| formula | method | work of separation [J m-2] | shortest nearest-neighbour distance across the interface [Å] | potential step due to the interface dipole [eV] |
|---|---|---|---|---|
| CaMg₂N₂ (101̄1) on top of As₂S₃ (010) | r²SCAN+rVV10 | 0.529 | 2.51 | -0.858 |